Calculated properties

When C on O's site next to C on O's site in HfO2 (space group Pca21) (charge -1, spin 1/2, on the O site with 4 Hf at a mean 2.18 Å and the O site with 4 Hf at a mean 2.18 Å, about C1 symmetry, nucleus: Hf with 6 O at 2.03 to 2.86 Å and 2 C at 2.16 to 2.19 Å, 2.19 Å from the atom with the most spin) is calculated with HSE06 hybrid DFT (remark: hardly checked against measurements for such a metal; the electron may be partly the host's own; the orbital term is left out, and may be large; the isotropic part lacks core polarization), the A_iso(¹⁷⁷Hf) is -13.2 MHz and the ¹⁷⁷Hf anisotropic hyperfine parameter b (A∥ = a + 2b) is -0.71 MHz.